Simulation summary

Crystal  Space group  Case  Method  Remark  ΔE_f [eV]
monoclinic YSc4  C2/m  neutral antisite yttrium on the scandium sublattice (Y_{Sc}), 30-atom host supercell, Y-rich regime  PBEsol  -  0.1
cubic HfZrMoRh  F-43m  neutral antisite rhodium on the zirconium sublattice (Rh_{Zr}), 32-atom supercell, referenced to the pure elements  HSE06  doubtful: it includes the strain energy of another functional's geometry  0.9
tetragonal Sr2TaNbO6  P4/mmm  neutral oxygen vacancy defect (Vac_{O}) (next to 1 Nb and 1 Ta), 30-atom supercell, referenced to the pure elements  r²SCAN  -  6.4
cubic V6AlGe  Pm-3  neutral antisite vanadium on the germanium sublattice, 32-atom supercell, referenced to the pure elements  PBEsol  -  1.1
tetragonal ScZrRuGa  P4mm  neutral ruthenium vacancy defect (Vac_{Ru}), 32-atom supercell, referenced to the pure elements  r²SCAN  -  1.9
rhombohedral Co3Ga3Ge  R-3m  neutral antisite cobalt on the germanium sublattice (Co_{Ge}), 28-atom supercell, referenced to the pure elements  r2SCAN+rVV10  -  0.1
monoclinic MgZrTa2O8  P2  neutral tantalum vacancy defect (Vac_{Ta}) (site 1 of 2), 24-atom supercell, referenced to the pure elements  PBEsol  -  18.3
tetragonal LaRh2GaGe  I4mm  neutral antisite germanium on the rhodium sublattice (Ge_{Rh}), 25-atom supercell, referenced to the pure elements  PET-OMat-S (machine-learned potential)  -  1.6
monoclinic TiNi3Si4  Pm  neutral silicon vacancy defect (Vac_{Si}) (site 4 of 4), 32-atom supercell, referenced to the pure elements  HSE06  doubtful: it includes the strain energy of another functional's geometry  1.4
Fe3Pt4PdNi4  Pm  neutral Ni vacancy (next to 4 Fe, 4 Ni, 2 Pd and 2 Pt), 24-atom cell, from the pure elements  AM05  doubtful: it includes the strain energy of another functional's geometry  1.8
tetragonal NiAu3  P4/mmm  neutral gold vacancy defect (Vac_{Au}) (13-fold site), 32-atom host supercell, Au-rich regime  r²SCAN  -  1.2
monoclinic Cd3HgSe4  Pm  neutral antisite cadmium on the mercury sublattice (Cd_{Hg}), -1.2% biaxial strain in the (100) plane (hexagonal {0001}), 32-atom supercell, referenced to the pure elements  optB88-vdW  doubtful: it includes the strain energy of another functional's geometry  -1.0
Y3Pd2  P4/mbm  neutral Y interstitial, 30-atom cell, Pd-rich  r²SCAN  doubtful: a label or description may not fit the structure that was computed  3.6
rhombohedral PbSnS2  R-3m  neutral antisite sulfur on the tin sublattice (S_{Sn}), 32-atom supercell, referenced to the pure elements  PBEsol  -  2.4
cubic CaCu3Sn4O12  Im-3  neutral tin vacancy defect (Vac_{Sn}), 40-atom supercell, referenced to the pure elements  OFR2  doubtful: it includes the strain energy of another functional's geometry  6.6
NbCo3  P3m1  neutral Co vacancy (site 2 of 5), 36-atom cell, Co-rich  PBEsol  not the ground state  2.0
tetragonal In4PAsSb2  P-4m2  neutral antisite indium on the antimony sublattice (In_{Sb}), 32-atom supercell, referenced to the pure elements  SCAN  doubtful: it includes the strain energy of another functional's geometry  1.1
rhombohedral Ta2V3Co  R-3m  neutral vanadium vacancy defect (Va_{V}), 24-atom supercell, referenced to the pure elements  rev-vdW-DF2  doubtful: it includes the strain energy of another functional's geometry  2.5
ScInW2O8  P-3m1  neutral O vacancy (1-fold site), 36-atom cell, from the pure elements  MS-PBEl  doubtful: it includes the strain energy of another functional's geometry  4.7
tetragonal Cs3OsO4  I4/mmm  neutral cesium vacancy defect (Vac_{Cs}) (4-fold site), 32-atom supercell, referenced to the pure elements  MACE-MPA-0 (machine-learned potential)  -  0.7
trigonal Ga3Al3N5As  P3m1  neutral gallium vacancy defect (Vac_{Ga}) (site 2 of 3), 48-atom supercell, referenced to the pure elements  r²SCAN  -  2.0
orthorhombic Sc4TeSe3  Pmmm  neutral selenium vacancy defect (Vac_{Se}) (site 1 of 2), 32-atom supercell, referenced to the pure elements  r²SCAN  -  4.1
tetragonal Ga4AlP4As  I-4  neutral interstitial fluorine atom (F_{i}), 30-atom supercell, referenced to the pure elements  PBEsol  -  -1.2
rhombohedral K2PbCr2O8  R-3m  neutral antisite lead on the chromium sublattice (Pb_{Cr}), 26-atom supercell, referenced to the pure elements  BEEF-vdW  doubtful: it includes the strain energy of another functional's geometry  10.1
cubic Rb2ReCl6  Fm-3m  neutral interstitial helium atom (He_{i}), 36-atom supercell, referenced to the pure elements  HSE06  not the ground state; doubtful: it includes the strain energy of another functional's geometry  0.3
tetragonal Hf2NbAl  P4/mmm  neutral aluminum vacancy defect (Vac_{Al}), 32-atom supercell, referenced to the pure elements  PBEsol  -  3.0
hexagonal Co3PdNi2  P-6m2  neutral cobalt vacancy defect (Vac_{Co}) (next to 6 Co, 3 Ni and 3 Pd), 54-atom supercell, referenced to the pure elements  MACE-MPA-0 (machine-learned potential)  -  1.4
hexagonal TiNiSi  P-62m  neutral nickel vacancy defect (Vac_{Ni}), 27-atom supercell, referenced to the pure elements  PBEsol  -  2.7
TiVZn6  P-6m2  neutral Zn vacancy (site 2 of 2), 24-atom cell, from the pure elements  PBEsol  doubtful  1.6
TaMo2RuGe8  Pm  neutral B interstitial, 24-atom cell, from the pure elements  r²SCAN  -  2.1
G-phase Ti6Ni7Al16  -  neutral nickel vacancy defect (Vac_{Ni}) (site 1 of 2), 29-atom supercell, referenced to the pure elements  PBEsol  -  1.7
Cd8S4SeTe3  P1  neutral Se-on-S antisite (site 3 of 4), 32-atom cell, from the pure elements  PET-OMat-S+D3(BJ) (machine-learned potential)  -  0.2